{"formula": "gas-phase dissociation CH2=CF → CF + CH2", "case": "parent molecule: 1-fluorovinyl radical", "xc": "r²SCAN-D4//ωB97X-D3(BJ)", "remark": "not checked against measurements", "bond dissociation energy D_0 [eV]": 5.35}
{"formula": "perovskite-phase SrTiO3 with Ba occupying 1 of the Sr sites in 4 formula units", "case": "epitaxial (001) film, -1% in-plane biaxial strain, P4mm symmetry", "xc": "r²SCAN+rVV10", "remark": "not checked against measurements; for one orientation of the dopants", "maximum O displacement from the ideal position [Å]": 0.04}
{"formula": "heavily Se-doped ZnO (P6₃mc) at a doping level of 5.9×10²⁰ cm⁻³ (1.39% of O replaced)", "case": "periodically repeated neutral dopants, lattice constants fixed at the undoped r2SCAN values, no SOC", "xc": "TASK on r²SCAN geometries", "remark": "not checked against measurements", "VBM shift upon doping, with host-core alignment [eV]": 0.038, "retained spectral weight at the valence band maximum (VBM) [%]": 93, "Se contribution to the valence band maximum [%]": 7.8, "change in CBM energy due to doping, with the host atom cores as reference [eV]": 0.044, "unfolded weight at the conduction band edge Ec [%]": 98, "projection of the CBM state onto Se [%]": 0.7}
{"formula": "Q³ α-cristobalite SiO2(101) surface (4.9 SiOH nm⁻²)", "case": "band of the O-H stretch of hydrogen-bonded OH bonded to Si (one mode per cell) at the reacting site after the step Hf-O-H* + ZrCl4 → Hf-O-ZrCl3* + HCl (earlier: HfCl4 binds at O-H and loses Cl as HCl, then H2O replaces the grafted group's Cl with OH, releasing HCl (three times)), simulation cell of 1.6 nm²", "xc": "rev-vdW-DF2", "remark": "not checked against measurements; the product may have lower forms", "surface-normal component of the infrared intensity per cell [km/mol]": 140}
{"formula": "charge-compensated Co-doped Hf0.5Zr0.5O2, space group Pbcn (No. 60), 3.12% cation-site doping, 1.56% of O sites vacant", "case": "fully relaxed Zr16Hf15CoO63 supercell, one special quasi-random structure", "xc": "HSE06 on r²SCAN+rVV10 geometries", "remark": "not checked against measurements", "energy of the highest filled state with respect to the polar Pca2_1 phase's, with the anions as the alignment reference [eV]": 0.27, "conduction band edge relative to that of the polar Pca21 phase, with levels aligned at the anions [eV]": -0.34}
{"formula": "TiBr4 adsorbed on a bare NiAl(110) slab", "case": "intact molecule, surface coverage 1.08 nm^-2", "xc": "r²SCAN+rVV10", "Bader net charge on the adsorbed molecule or its fragments [e]": -1.03, "adsorbate-induced work function change [eV]": -0.02}
{"formula": "O vacancy in the near-interface region of amorphous Al2O3 on (001)-oriented bixbyite In2O3", "case": "located in bixbyite-type In2O3 at a distance of 0.0 Å from interface 1", "xc": "TASK", "remark": "one site in one model; shallow levels aren't counted", "stable defect charge at EF = 0, with EF measured from the VBM of bixbyite In2O3 [e]": 2, "q_stable (EF = E_CBM of bixbyite In2O3) [e]": 0.00}
{"formula": "1T-hafnium disulphide", "sg": "No. 164", "case": "C_i defect", "xc": "DFT-HSE06", "remark": "a lower state may be missing; a further charge may be stable; this method missed its lab check", "most positive stable charge state [e]": 4, "lowest stable defect charge state [e]": -2}
{"formula": "gas-phase dissociative electron attachment e⁻ + InMe2Cl → InMe2⁻ + Cl", "xc": "r²SCAN-D4//ωB97X-D3(BJ)", "remark": "not checked against measurements", "thermochemical reaction threshold ΔE(0 K) [eV]": 3.13}
{"formula": "W substituting for Mo at the (112)[1-10] symmetric tilt grain boundary in C11b MoSi2", "case": "4.89 solute atoms per nm²", "xc": "DFT-r2SCAN", "remark": "the solute's site lies off the boundary plane", "minimum W-Si distance [Å]": 2.59, "Bader charge on the tungsten solute [e]": 0.32, "expansion normal to the boundary relative to the clean boundary [Å]": -0.01}
{"formula": "zinc sulphide", "sg": "No. 216", "case": "coherent (111) twin boundary, twinned by rotation, polarity preserved", "xc": "HSE06 on r²SCAN geometries", "remark": "not checked against measurements", "fault energy per unit area [mJ/m²]": 2.5}
{"formula": "gaseous GaMe2(NSi2H6)", "case": "name: (disilylamido)dimethylgallium", "xc": "ωB97M-V without VV10//ωB97X-D3(BJ)", "molecular dipole moment [D]": 1.92}
{"formula": "hydroxylated monoclinic ZrO2 (-111) facet with 4.5 μ-OH groups per nm²", "case": "surface Zr atom (bonded to 6 O, and to Cl of the adsorbate; 1.6 Å below the adsorbate-free surface's top heavy atom; one of 2 alike) beside intact adsorbed HfCl4, coverage 0.75 × 10¹⁴ cm⁻²", "xc": "r²SCAN on r²SCAN+rVV10 geometries", "remark": "a bond of the surface opens", "Zr Bader charge (ground state) [e]": 2.63, "Q_Bader of Zr (final state, incl. core-hole charge) [e]": 2.67, "range of initial-state Zr 3d5/2 core-level shifts among like atoms (max − min) [eV]": 0.08}
{"formula": "amorphous In-Zn-O with In:Zn = 1:3", "case": "O atom (bonded to 1 In and 3 Zn; 2.45 Å from the defect) at interstitial H (charge -1; as H on metal; nearest metals Zn at 1.7 Å, Zn at 1.7 Å, Zn at 2.5 Å, Zn at 2.7 Å and Zn at 2.8 Å)", "xc": "DFT-r2SCAN", "remark": "not checked against measurements; a learned potential made the glass; usually not the lowest form at this charge; without the cell's charged background, about 0.2 eV higher per unit of positive charge; with the core hole its sign may differ", "initial-state O 1s core-level shift (CLS) from the mean O binding energy in the defect-free film [eV]": -0.20, "initial-state O 1s core-level binding energy shift relative to the same atom in the defect-free structure [eV]": -0.37}
{"formula": "otherwise clean Si(001)-2×1, with one Ge atom just under the site", "case": "reaction SiH2* → SiH* + H* (decomposition of an adsorbed fragment; the group's H moves to a surface Si atom that is bonded to its site) bridging neighbouring atoms of two dimers in one row (Si and Si), 2.36 nm² cell", "xc": "r²SCAN+rVV10", "remark": "not checked against measurements", "reaction energy for forming the product at the most favorable site found [eV]": -0.44}
{"formula": "V_O defect in amorphous In-Zn oxide, In/Zn = 1/1", "case": "162-atom model no. 4", "xc": "HSE06 (relaxed in HSE06)", "remark": "a learned potential made the glass; not checked against measurements; the highest saddle's energy is only estimated", "long-range diffusion barrier relative to the most stable site, q = +2 [eV]": 1.47}